Calculated properties

We ran r2SCAN+rVV10 on Rb2LiTlTe2 (Ibam) and found that its effective mass of electrons is 1.20 m0.

When RbInBr6 (P1) is calculated with r2SCAN+rVV10, the d_NN(Br–Br) is 2.40 Å, the minimum indium–bromine bond distance d_min is 2.52 Å and the minimum rubidium–bromine bond distance d_min is 3.49 Å.

When Np2Pt2In (P4/mbm) is calculated with r2SCAN, the elastic stiffness constant C11 is 140 GPa, the elastic stiffness constant C12 is 78.9 GPa, the elastic stiffness constant C13 is 86.5 GPa, the elastic stiffness constant C33 is 142 GPa, the elastic stiffness constant C44 is 43.8 GPa and the elastic stiffness constant C66 is 43.3 GPa.

We ran r2SCAN on TaRh4In3 (P4/mmm) and found that its ε_1 at 633 nm is 2.5 and its imaginary relative permittivity (2nk) at 633 nm is 18.

When K2SrMgSb2 (Pmc2_1) is calculated with r2SCAN+rVV10, the avg. Bader vol. (K) is 23.7 Å^3, the avg. Bader vol. (Sr) is 21.7 Å^3, the avg. Bader vol. (Mg) is 8.9 Å^3 and the avg. Bader vol. (Sb) is 60.9 Å^3.

When Ruddlesden-Popper Nd4Co3O10 (P2_1/c) is calculated with r2SCAN+U, the avg. Bader vol. (Nd) is 16.1 Å^3, the avg. Bader vol. (Co) is 7.6 Å^3 and the avg. Bader vol. (O) is 12.0 Å^3.

When La6GeS4 (Cmcm) is calculated with r2SCAN+rVV10, the electric field gradient V_zz at Ge is -7.68 ×10²¹ V/m², the Ge-site field-gradient asymmetry parameter is 0.40, the magnitude of e²qQ/h at the Ge site is 36.4 MHz and the highest nuclear quadrupole resonance frequency of germanium is 5.99 MHz.

When Zr4BiSbAs2 (P-6m2) is calculated with r2SCAN, the G-modulus is 61.5 GPa, the E is 156 GPa, the lateral contraction ratio ν is 0.26, the density is 7.71 g/cm3, the bulk modulus −V(∂P/∂V) is 109 GPa and the A_U is 0.94.